| Compound | System | Functional | Remark | ΔZPE of the forward barrier for H [eV] | ZPE correction to E_a,fwd with D in place of H [eV] | Zero-point energy correction to the reverse barrier for hydrogen [eV] | ΔE_ZPE,rev (D) [eV] | ZPE correction to the reaction energy (H) [eV] | ΔZPE of reaction for D [eV] |
|---|---|---|---|---|---|---|---|---|---|
| •N=Si2 center near the interface of Si3N4 on Si(001) | 0.1 Å into the amorphous Si3N4 from interface 1, total charge +1, reaction: N-H → bare N + H in a nearby bond | r2SCAN | one path at one site in one model; a carrier stays in the bands, so the reacting atoms have another charge; only H's modes are counted; not checked against measurements | -0.167 | -0.118 | -0.067 | -0.048 | -0.100 | -0.071 |
| Si dangling-bond defect of the Si_2O≡Si type near the interface of HfSiO4 on Si(001) | 0.6 Å into the Si from interface 2, the lower (001) face of Si against HfSiO4, total charge +1, reaction: Si-H + H on an anion → bare Si + H2 | r2SCAN | one path at one site in one model; the reactants have a lower arrangement; only H's modes are counted; the same calculation in HSE06 missed its lab check | -0.135 | -0.096 | 0.006 | 0.004 | -0.141 | -0.100 |
| missing O atom near the interface of amorphous SiO2 with amorphous InGaZnO4 | 6.3 Å into the amorphous InGaZnO4 from interface 2, total charge 0, reaction: the O vacancy + H2 → 2 H on its cations | r2SCAN | one path at one site in one model; the products have a lower arrangement; only H's modes are counted, with one too many at the saddle; not checked against measurements | -0.095 | -0.067 | -0.101 | -0.071 | 0.006 | 0.004 |
| Si dangling bond (backed by two O and one Ge) near the interface of SiO2 on Ge(001) | 1.1 Å into the amorphous SiO2 from interface 2, total charge +1, reaction: Si-H + H in a bond of the channel → bare Si + H2 | r2SCAN | one path at one site in one model; the bonds that change differ from those named; more than one step, with one saddle converged; only H's modes are counted; the same calculation in HSE06 missed its lab check | -0.103 | -0.073 | -0.032 | -0.023 | -0.071 | -0.050 |